DFT results

Q: What does MACE-MPA-0 (machine-learned potential) give for tetragonal copper aluminum oxide CuAlO<sub>2</sub> (I-42d, tetragonal)?
A: The elastic stiffness coefficient c<sub>11</sub> is 135.8 GPa, the elastic stiffness coefficient c<sub>12</sub> is 147.4 GPa, the elastic stiffness coefficient c<sub>13</sub> is 115.8 GPa, the elastic stiffness coefficient c<sub>33</sub> is 177.8 GPa and the elastic stiffness coefficient c<sub>44</sub> is 50.85 GPa.

Q: What does DFT-PBEsol give for tetragonal Hf<sub>5</sub>Mn<sub>4</sub>Ru intermetallic (P4/mmm, tetragonal)?
A: The elastic stiffness coefficient c<sub>11</sub> is 315.6 GPa, the elastic stiffness coefficient c<sub>12</sub> is 103.1 GPa, the elastic stiffness coefficient c<sub>13</sub> is 107.0 GPa, the elastic stiffness coefficient c<sub>33</sub> is 313.8 GPa, the elastic stiffness coefficient c<sub>44</sub> is 59.00 GPa and the ν<sub>H</sub> is 0.312.

Q: What does PET-OMAD-S (machine-learned potential) give for Ba2Li3Se2Te2 (I4/mmm)?
A: The elastic stiffness coefficient c<sub>11</sub> is 62.62 GPa, the elastic stiffness coefficient c<sub>12</sub> is 5.72 GPa, the elastic stiffness coefficient c<sub>13</sub> is 16.09 GPa, the elastic stiffness coefficient c<sub>33</sub> is 45.11 GPa and the elastic stiffness coefficient c<sub>44</sub> is -2.27 GPa.

Task: estimate the DFT-PBEsol result for cubic TiCu<sub>3</sub> intermetallic (Pm-3m, cubic) (on the lattice of TiPd3) (remark: doubtful).
Answer: elastic stiffness coefficient c<sub>11</sub> 87.72 GPa

Task: estimate the PET-MAD-S 1.6 (machine-learned potential) result for cubic Cu<sub>4</sub>HF<sub>3</sub> (Pm-3m, cubic) (remark: doubtful: the cell is unstable against strain in DFT).
Answer: elastic stiffness coefficient c<sub>11</sub> 115.5 GPa, elastic stiffness coefficient c<sub>12</sub> 103.7 GPa and elastic stiffness coefficient c<sub>44</sub> -7.07 GPa

Task: estimate the DFT (r2SCAN) result for tetragonal calcium zinc selenide CaZnSe<sub>2</sub> (I-42d, tetragonal) (remark: doubtful: the cell is unstable against strain in DFT).
Answer: elastic stiffness coefficient c<sub>11</sub> 107.0 GPa, elastic stiffness coefficient c<sub>12</sub> 46.90 GPa, elastic stiffness coefficient c<sub>13</sub> 35.67 GPa, elastic stiffness coefficient c<sub>33</sub> 25.20 GPa and elastic stiffness coefficient c<sub>44</sub> 16.09 GPa

Task: estimate the MACE-MPA-0 (machine-learned potential) result for trigonal lanthanum bismuth oxide LaBiO<sub>3</sub> (P-3m1, trigonal).
Answer: elastic stiffness coefficient c<sub>11</sub> 173.2 GPa, elastic stiffness coefficient c<sub>12</sub> 129.6 GPa, elastic stiffness coefficient c<sub>13</sub> 81.35 GPa, elastic stiffness coefficient c<sub>33</sub> 145.7 GPa and elastic stiffness coefficient c<sub>44</sub> -4.90 GPa

Q: What does SevenNet-0 (machine-learned potential) give for tetragonal NdSBr (P4/nmm, tetragonal)?
A: The elastic stiffness coefficient c<sub>11</sub> is 76.80 GPa, the elastic stiffness coefficient c<sub>12</sub> is 45.22 GPa, the elastic stiffness coefficient c<sub>13</sub> is 47.45 GPa, the elastic stiffness coefficient c<sub>33</sub> is 155.7 GPa and the elastic stiffness coefficient c<sub>44</sub> is -29.40 GPa.

Task: estimate the PET-OMat-S (machine-learned potential) result for trigonal molybdenum cobalt silicide MoCo<sub>3</sub>Si<sub>5</sub> (P3m1, trigonal) (on the lattice of MoPt3Si5).
Answer: elastic stiffness coefficient c<sub>11</sub> 153.6 GPa, elastic stiffness coefficient c<sub>12</sub> 30.00 GPa, elastic stiffness coefficient c<sub>13</sub> 13.74 GPa, elastic stiffness coefficient c<sub>33</sub> 105.5 GPa and elastic stiffness coefficient c<sub>44</sub> -27.01 GPa

Q: What does DFT-PBEsol give for hexagonal yttrium bromide YBr<sub>3</sub> (P6<sub>3</sub>/m, hexagonal) (on the lattice of CeBr3)?
A: The elastic stiffness coefficient c<sub>11</sub> is 25.46 GPa, the elastic stiffness coefficient c<sub>12</sub> is 7.54 GPa, the elastic stiffness coefficient c<sub>13</sub> is 28.36 GPa, the elastic stiffness coefficient c<sub>33</sub> is 46.97 GPa and the elastic stiffness coefficient c<sub>44</sub> is 23.61 GPa.

Task: estimate the PET-MAD-S 1.6 (machine-learned potential) result for cubic cesium lithium rhodium fluoride Cs<sub>2</sub>LiRhF<sub>6</sub> (Fm-3m, cubic).
Answer: elastic stiffness coefficient c<sub>11</sub> 39.88 GPa, elastic stiffness coefficient c<sub>12</sub> 46.83 GPa and elastic stiffness coefficient c<sub>44</sub> 29.90 GPa

Task: estimate the PET-OMat-S (machine-learned potential) result for rhombohedral gold copper antimonide Au<sub>2</sub>CuSb<sub>4</sub> (R-3m, rhombohedral).
Answer: elastic stiffness coefficient c<sub>11</sub> 74.82 GPa, elastic stiffness coefficient c<sub>12</sub> 50.33 GPa, elastic stiffness coefficient c<sub>13</sub> 50.31 GPa, elastic stiffness coefficient c<sub>33</sub> 60.32 GPa and elastic stiffness coefficient c<sub>44</sub> -174.3 GPa

Task: estimate the PET-OMat-S (machine-learned potential) result for Ir6Ge2Si (P-62m) (on the lattice of Ni6Ge2Si).
Answer: elastic stiffness coefficient c<sub>11</sub> 713.4 GPa, elastic stiffness coefficient c<sub>12</sub> 587.8 GPa, elastic stiffness coefficient c<sub>13</sub> 773.5 GPa, elastic stiffness coefficient c<sub>33</sub> 387.6 GPa and elastic stiffness coefficient c<sub>44</sub> 264.2 GPa

Task: estimate the DFT-PBEsol result for UWN4 (P4/mmm) (remark: doubtful: the cell is unstable against strain in DFT).
Answer: elastic stiffness coefficient c<sub>11</sub> 441.6 GPa, elastic stiffness coefficient c<sub>12</sub> 317.8 GPa, elastic stiffness coefficient c<sub>13</sub> 159.2 GPa, elastic stiffness coefficient c<sub>33</sub> 559.0 GPa and elastic stiffness coefficient c<sub>44</sub> -153.2 GPa

Task: estimate the PET-OMat-S (machine-learned potential) result for Co2NiPt2 (R3m) (on the lattice of Co2NiAl2).
Answer: elastic stiffness coefficient c<sub>11</sub> 480.8 GPa, elastic stiffness coefficient c<sub>12</sub> 246.7 GPa, elastic stiffness coefficient c<sub>13</sub> 157.8 GPa, elastic stiffness coefficient c<sub>33</sub> 421.5 GPa and elastic stiffness coefficient c<sub>44</sub> 30.59 GPa

Task: estimate the MACE-MPA-0 (machine-learned potential) result for trigonal LaInGeN<sub>2</sub>O<sub>2</sub> (P3m1, trigonal) (on the lattice of LaYGeN2O2).
Answer: elastic stiffness coefficient c<sub>11</sub> 78.84 GPa, elastic stiffness coefficient c<sub>12</sub> 107.8 GPa, elastic stiffness coefficient c<sub>13</sub> 58.36 GPa, elastic stiffness coefficient c<sub>33</sub> 168.0 GPa and elastic stiffness coefficient c<sub>44</sub> 14.28 GPa

Q: What does PET-OMat-S (machine-learned potential) give for FeTa2Ga2 (P4/mbm)?
A: The elastic stiffness coefficient c<sub>11</sub> is 193.5 GPa, the elastic stiffness coefficient c<sub>12</sub> is 205.3 GPa, the elastic stiffness coefficient c<sub>13</sub> is 151.3 GPa, the elastic stiffness coefficient c<sub>33</sub> is 203.7 GPa and the elastic stiffness coefficient c<sub>44</sub> is 133.0 GPa.

Task: estimate the DFT-PBEsol result for tetragonal AgBiSiSe<sub>4</sub> (I-4, tetragonal) (on the lattice of AgInSiSe4).
Answer: elastic stiffness coefficient c<sub>11</sub> 66.62 GPa, elastic stiffness coefficient c<sub>12</sub> 51.90 GPa, elastic stiffness coefficient c<sub>13</sub> 35.12 GPa, elastic stiffness coefficient c<sub>33</sub> 43.84 GPa and elastic stiffness coefficient c<sub>44</sub> -13.18 GPa

Q: What does DFT (r2SCAN) give for tetragonal Ca<sub>3</sub>Ag<sub>2</sub>Ga intermetallic (P4/mmm, tetragonal) (remark: doubtful)?
A: The elastic stiffness coefficient c<sub>11</sub> is 51.22 GPa, the elastic stiffness coefficient c<sub>12</sub> is 38.29 GPa and the elastic stiffness coefficient c<sub>33</sub> is 61.61 GPa.

Q: What does SevenNet-l3i5 (machine-learned potential) give for tetragonal palladium silver antimonide PdAgSb<sub>4</sub> (P4/mmm, tetragonal)?
A: The elastic stiffness coefficient c<sub>11</sub> is 45.04 GPa, the elastic stiffness coefficient c<sub>12</sub> is 66.92 GPa, the elastic stiffness coefficient c<sub>13</sub> is 45.03 GPa, the elastic stiffness coefficient c<sub>33</sub> is 46.58 GPa and the elastic stiffness coefficient c<sub>44</sub> is -33.19 GPa.

Task: estimate the SevenNet-0 (machine-learned potential) result for Pt6In2SnSb (P-6m2).
Answer: elastic stiffness coefficient c<sub>11</sub> 151.5 GPa, elastic stiffness coefficient c<sub>12</sub> 163.6 GPa, elastic stiffness coefficient c<sub>13</sub> 112.8 GPa, elastic stiffness coefficient c<sub>33</sub> 264.5 GPa and elastic stiffness coefficient c<sub>44</sub> 13.62 GPa

Q: What does hybrid DFT (HSE06) give for tetragonal MoAl<sub>4</sub> intermetallic (I4/m, tetragonal) (remark: doubtful: the cell is unstable against strain in DFT)?
A: The elastic stiffness coefficient c<sub>11</sub> is 74.04 GPa, the elastic stiffness coefficient c<sub>12</sub> is 228.9 GPa, the elastic stiffness coefficient c<sub>13</sub> is 88.66 GPa, the elastic stiffness coefficient c<sub>33</sub> is 220.8 GPa and the elastic stiffness coefficient c<sub>44</sub> is 33.26 GPa.

Q: What does MACE-MPA-0 (machine-learned potential) give for Cu4Zn3 (I4/mmm)?
A: The elastic stiffness coefficient c<sub>11</sub> is 108.9 GPa, the elastic stiffness coefficient c<sub>12</sub> is 115.0 GPa, the elastic stiffness coefficient c<sub>13</sub> is 102.5 GPa, the elastic stiffness coefficient c<sub>33</sub> is 126.4 GPa and the elastic stiffness coefficient c<sub>44</sub> is 75.38 GPa.

Task: estimate the CHGNet 0.3.0+D3(BJ) (machine-learned potential) result for trigonal strontium nickel platinum oxide Sr<sub>2</sub>NiPtO<sub>6</sub> (P-3m1, trigonal) (remark: doubtful: the cell is unstable against strain in DFT).
Answer: elastic stiffness coefficient c<sub>11</sub> 124.2 GPa, elastic stiffness coefficient c<sub>12</sub> 57.12 GPa, elastic stiffness coefficient c<sub>13</sub> 24.42 GPa, elastic stiffness coefficient c<sub>33</sub> 176.1 GPa and elastic stiffness coefficient c<sub>44</sub> -14.04 GPa